At the transition-state theory on r2SCAN+rVV10 level, the reaction [C2F3O2]* + Hf(NMe2)4 → NMe2* + [C2F3O2]Hf(NMe2)3 (Hf(NMe2)4 = tetrakis(dimethylamido)hafnium) at a full inhibitor layer of CF3COOH (bound by CF3COOH + OH* → C2O2F3* + H2O; 3.4 per nm²), less one molecule per cell, on amorphous SiO2 with 4.1 OH per nm² (1.45 nm² cell, gas at 10 Pa) (remark: not checked against measurements; a higher saddle may lie on the way; an unconfirmed saddle; one patch of a glass that a learned potential made; the separated products may be too high; the slab has a lower form; with estimated vibrations) shows a log10 of the net turnover frequency in s⁻¹ at 150 °C, neglecting competing reactions of 0.7, a log10 of the net turnover frequency in s⁻¹ at 250 °C, neglecting competing reactions of -0.5 and a log10 of the net turnover frequency in s⁻¹ at 350 °C, neglecting competing reactions of -1.2. According to transition-state theory on r2SCAN+rVV10, the reaction [C4H11O3Si]* + Ru(tmm)(CO)3 → [C4H11O3Si]Ru(tmm)(CO)2* + CO (Ru(tmm)(CO)3 = tricarbonyl(trimethylenemethane)ruthenium) at a full inhibitor layer of butyltrihydroxysilane (bound by Si(nBu)(OH)3 + NH2* → SiC4H11O3* + NH3; 3.4 per nm²), less one molecule per cell, on a-Si3N4 slab terminated by NH2 (4.3 nm⁻²) and NH (4.3 nm⁻²) (1.16 nm² cell, gas at 10 Pa) (remark: not checked against measurements; its edge-sharing tetrahedra may be unusually reactive; one patch of a glass that a learned potential made; the reference layer relaxed to a lower form; the slab has a lower form; with estimated vibrations) has a log10 of the net turnover frequency in s⁻¹ at 150 °C, neglecting competing reactions of -14.6, a log10 of the net turnover frequency in s⁻¹ at 250 °C, neglecting competing reactions of -11.9 and a log10 of the net turnover frequency in s⁻¹ at 350 °C, neglecting competing reactions of -10.0.